Calculated properties

When the Ag(Sn)^0 defect (next to 12 Cu) in AgCu8Sn3 (C2, #5) (48-atom cell, from the pure elements) is calculated with vdW-DF-C09 (remark: doubtful: it includes the strain energy of another functional's geometry), the defect formation enthalpy ΔHf is 0.2 eV.
When the Va(Sc)^0 defect (site 3 of 3) in Sc2S3 (R-3, #148) (30-atom cell, S-rich) is calculated with PBEsol (remark: doubtful), the defect formation enthalpy ΔHf is 3.7 eV.
When the P(i)^0 defect in InAl5P6 (C222, #21) (24-atom cell, from the pure elements) is calculated with LDA (remark: doubtful: it includes the strain energy of another functional's geometry), the defect formation enthalpy ΔHf is 2.9 eV.
When a neutral Sn-on-In antisite (site 3 of 4) in In9Sn2Bi (P4/mmm) (24-atom cell, from the pure elements) is calculated with PET-OMat-S (machine-learned potential) (remark: doubtful: it relaxed to a cell whose proportions differ from the given one's by over 8%), the defect formation enthalpy ΔHf is 0.0 eV.
We ran HSE06 on the Va(Ga)^0 defect (5-fold site) in Sc3Cu6Ga5 (C2/m, #12) (28-atom cell, from the pure elements) (remark: doubtful: it includes the strain energy of another functional's geometry) and found that its defect formation enthalpy ΔHf is 1.8 eV.
When the Mg(Au)^0 defect in MgAu2Bi (P4/mmm, #123) (32-atom cell, from the pure elements) is calculated with PBEsol, the defect formation enthalpy ΔHf is 0.1 eV.
When a neutral Mg vacancy (11-fold site) in Mg4In2N (I41/amd) (28-atom cell, from the pure elements) is calculated with PBEsol, the defect formation enthalpy ΔHf is 1.3 eV.
We ran PET-MAD-S 1.6 (machine-learned potential) on the Va(Ti)^0 defect (next to 6 N) in TiMoCN (P-3m1, #164) (32-atom cell, from the pure elements) and found that its defect formation enthalpy ΔHf is 2.9 eV.
We ran HSE06 on the Va(P)^0 defect (site 4 of 4) in In7P4Sb3 (P1, #1) (28-atom cell, from the pure elements) (remark: doubtful: it includes the strain energy of another functional's geometry) and found that its defect formation enthalpy ΔHf is 2.7 eV.
We ran r2SCAN+SOC on the Zr(V)^0 defect (next to 8 Si, 2 Ti and 2 V) in ZrTi3V2Si6 (Pm, #6) (24-atom cell, from the pure elements) (remark: doubtful: it includes the strain energy of another functional's geometry) and found that its defect formation enthalpy ΔHf is 0.4 eV.
When the Va(Si)^0 defect in HfSn2SiO8 (I-4m2, #119) (48-atom cell, from the pure elements) is calculated with r2SCAN-L (remark: doubtful: it includes the strain energy of another functional's geometry), the defect formation enthalpy ΔHf is 12.7 eV.
When a neutral O vacancy (site 3 of 4) in ScCu4Ga3O8 (P2/m) (32-atom cell, from the pure elements) is calculated with AM05 (remark: doubtful: it includes the strain energy of another functional's geometry), the defect formation enthalpy ΔHf is 4.9 eV.
When the Mo(i)^0 defect in ZrMoN2 (P-6m2, #187) (32-atom cell, from the pure elements) is calculated with HSE06 (remark: doubtful: it includes the strain energy of another functional's geometry), the defect formation enthalpy ΔHf is 3.8 eV.
When the Se(Pb)^0 defect (site 4 of 4) in Pb8S5Se3 (P-1, #2) (32-atom cell, from the pure elements) is calculated with PET-OMAD-S (machine-learned potential), the defect formation enthalpy ΔHf is 2.2 eV.
When a neutral Cu vacancy (site 1 of 3) in eta2-AlCu (C2/m) (30-atom cell, Al-rich) is calculated with PET-MAD-S 1.6 (machine-learned potential), the defect formation enthalpy ΔHf is 0.8 eV.
When the Va(Ba)^0 defect (13-fold site) in Ba5Bi2O2 (P4/mmm, #123) (36-atom cell, from the pure elements) is calculated with HSE06 (remark: doubtful: it includes the strain energy of another functional's geometry), the defect formation enthalpy ΔHf is 3.8 eV.
We ran r²SCAN on the Ca(Rh)^0 defect in Ca2RhN2 (I4/mmm, #139) (25-atom cell, from the pure elements) and found that its defect formation enthalpy ΔHf is 0.2 eV.
We ran PBEsol on a neutral Sr vacancy in SrCaMnO4 (I4mm) (28-atom cell, from the pure elements) and found that its defect formation enthalpy ΔHf is 8.0 eV.
We ran r2SCAN+D3(BJ) on a neutral Al-on-Li antisite (next to 8 Al, 2 Li and 2 Mg) in Li3MgAl4 (P-4m2) (32-atom cell, from the pure elements) (remark: doubtful: it includes the strain energy of another functional's geometry) and found that its defect formation enthalpy ΔHf is 1.0 eV.
When the Va(Y)^0 defect in YNiSi (I41md, #109) (30-atom cell, from the pure elements) is calculated with HSE06 (remark: doubtful: it includes the strain energy of another functional's geometry), the defect formation enthalpy ΔHf is 5.0 eV.
When a neutral B interstitial in Nb4Ir3Rh (Pmmm) (32-atom cell, from the pure elements) is calculated with SOGGA (remark: doubtful: it includes the strain energy of another functional's geometry), the defect formation enthalpy ΔHf is -0.4 eV.
We ran r2SCAN+SOC on the Ta(Nb)^0 defect (next to 4 Mo and 4 Nb) in TaNb2Mo3 (Pmma, #51) (24-atom cell, from the pure elements) (remark: doubtful: it includes the strain energy of another functional's geometry) and found that its defect formation enthalpy ΔHf is 0.0 eV.
When a neutral As vacancy (site 2 of 4) in Ta3MoAs4P4 (Cm) (36-atom cell, from the pure elements) is calculated with SCAN+rVV10 (remark: doubtful: it includes the strain energy of another functional's geometry), the defect formation enthalpy ΔHf is 1.7 eV.
When the Va(Cu)^0 defect (next to 2 P and 2 Si) in Ca2Cu4Si3P (P4mm, #99) (30-atom cell, from the pure elements) is calculated with r²SCAN, the defect formation enthalpy ΔHf is 1.0 eV.
We ran r2SCAN+rVV10 on a neutral Se-on-W antisite in WMoSe3Te (P-6m2) (48-atom cell, from the pure elements) and found that its defect formation enthalpy ΔHf is 4.7 eV.
We ran r²SCAN on the In(Ti)^0 defect in Ti2In2N (R-3m, #166) (35-atom cell, from the pure elements) and found that its defect formation enthalpy ΔHf is 3.3 eV.
We ran PET-OMat-S (machine-learned potential) on the Va(Fe)^0 defect in Hf2Fe3Sn (P63/mmc, #194) (36-atom cell, from the pure elements) and found that its defect formation enthalpy ΔHf is 1.9 eV.
When a neutral Fe vacancy in WFeIr2 (P4/mmm) (32-atom cell, from the pure elements) is calculated with r²SCAN (remark: doubtful: it includes the strain energy of another functional's geometry), the defect formation enthalpy ΔHf is 0.5 eV.
We ran r²SCAN on a neutral Hg vacancy (site 1 of 3) in Hg3Zn5S6Se2 (P3m1) (48-atom cell, from the pure elements) and found that its defect formation enthalpy ΔHf is 1.7 eV.
When the Va(Ga)^0 defect in InGaS2 (P63mc, #186) (32-atom cell, from the pure elements) is calculated with r²SCAN (remark: doubtful: it includes the strain energy of another functional's geometry), the defect formation enthalpy ΔHf is 2.8 eV.
We ran r2SCAN+D3(BJ) on the Va(Br)^0 defect (site 2 of 2) in PtBr2I2 (P-1, #2) (30-atom cell, from the pure elements) and found that its defect formation enthalpy ΔHf is 1.3 eV.
When the Va(In)^0 defect (site 6 of 8) in In8P4As3Sb (Cm, #8) (32-atom cell, from the pure elements) is calculated with LDA (remark: doubtful: it includes the strain energy of another functional's geometry), the defect formation enthalpy ΔHf is 3.6 eV.